Compound & Symmetry & System & Method & Result \\
\hline
Pb2MnNbO6 & I212121 & - & r²SCAN+rVV10 & cell volume per atom 14 Å^3/atom \\
Ce2HfO6 & I4/mmm & - & r²SCAN+rVV10 & ρ 8.26 g/cc; energy above the convex hull of competing phases 74 meV per atom; E$_{coh}$ per atom 7.34 eV atom⁻¹ \\
orthorhombic Pd$_{6}$Cs$_{3}$Se$_{8}$ & Amm2 & - & r2SCAN & cell volume per atom 31 Å^3/atom \\
CaIrO3-type MgNaF$_{3}$ & - & - & r²SCAN+rVV10 & total magnetic moment per atom 0.0 μB per atom \\
monoclinic BaN$_{2}$H$_{4}$ & C2/m & - & r2SCAN & cell volume per atom 13 Å^3/atom \\
rhombohedral Eu$_{2}$PI & R$\bar{3}$m & - & r²SCAN+rVV10 & ρ 6.18 g/cc; energy above the convex hull of competing phases -66 meV per atom; E$_{coh}$ per atom 4.12 eV atom⁻¹; density of states at the Fermi energy 0.41 per eV per atom \\
TiTaNb & I4mm & - & PBE & ρ 9.98 g/cc; energy above the convex hull of competing phases 56 meV per atom; E$_{coh}$ per atom 6.75 eV atom⁻¹; density of states at the Fermi energy 2.02 per eV per atom \\
tetragonal GdAsSe & P4/nmm & wavelength: 633, thickness: 10 & r2SCAN & lowest plasma energy ħω_p over all polarisations 0.56 eV; spectral reflectance at 633 nm 52 %; localised surface plasmon Q factor (−ε$_{1}$/ε$_{2}$) for 633 nm light 0.00; L* colour parameter 66; a* 14; CIELAB b* 13 \\
monoclinic AuRbS$_{3}$ & C2/c & - & HSE06 & theoretical band gap E$_{g}$ 1.2 eV \\
tetragonal CdCs$_{3}$Br$_{5}$ & I4/mcm & - & r²SCAN+rVV10 & shear modulus μ 8 GPa; elastic modulus 19 GPa \\
monoclinic Cr$_{2}$MgO$_{7}$ & C2 & element: Li & r²SCAN+U & mean binding energy of lithium atoms occupying interstitial voids 3.29 eV atom⁻¹; V$_{avg}$ for Li intercalation 3.29 V; volume increase of the Li-filled structure relative to the unfilled host -1.7 %; energy of the Li-filled structure relative to competing phases 92 meV per atom \\
tetragonal TaU$_{3}$N$_{4}$ & I4/mmm & - & r2SCAN & cell volume per atom 13 Å^3/atom \\
(H3O)MgAlF6 & Ima2 & - & r²SCAN+rVV10 & E$_{f}$ -2.8 eV atom⁻¹ \\
orthorhombic NiNbB & Pnma & - & r2SCAN & ρ 8.21 g/cc; energy above the convex hull of competing phases -14 meV per atom; E$_{coh}$ per atom 6.38 eV atom⁻¹; density of states at the Fermi energy 0.13 per eV per atom \\
tetragonal Ga$_{2}$AuCuCa & P4/nmm & - & r2SCAN & cell volume per atom 19 Å^3/atom \\
tetragonal MoCrMnO$_{6}$ & P4$_{2}$nm & - & r²SCAN+U & ρ 5.43 g/cc; energy above the convex hull of competing phases 15 meV per atom \\
cubic YLiK$_{2}$F$_{6}$ & Fm$\bar{3}$m & - & r2SCAN & cell volume per atom 15 Å^3/atom \\
rhombohedral U$_{3}$P$_{3}$S & R3c & - & r2SCAN & largest site-resolved magnetic moment 2.12 μB; magnetic polarization J 0.56 T; unsigned degree of spin polarisation at E$_{F}$ 100 %; min(E$_{non}$-FM) − E$_{FM}$ 67 meV per magnetic atom \\
MgV7O8 & C2/m & - & r2SCAN & ρ 5.42 g/cc; E$_{coh}$ per atom 5.88 eV atom⁻¹ \\
rhombohedral Ir$_{7}$Lu$_{3}$B$_{2}$ & R$\bar{3}$m & ion: Cu, by: interstitial & the learned potential PET-MAD (on structures that it relaxed and DFT didn't) & MLIP-predicted E$_{m}$(Cu_i) 0.34 eV \\
Pd2PbBi & Cmc21 & - & r2SCAN & mismatch between the occupied Pd d states and those of Cu 0.25 eV \\
rhombohedral KMoC$_{2}$O$_{6}$ & R$\bar{3}$ & - & r2SCAN & theoretical direct gap E$_{g}$^dir 2.47 eV \\
RbMnO2 & Cmcm & - & HSE06 & theoretical band gap E$_{g}$ 3.7 eV \\
Li7V2O4F7 & C2 & - & r²SCAN+U & theoretical direct gap E$_{g}$^dir 1.41 eV \\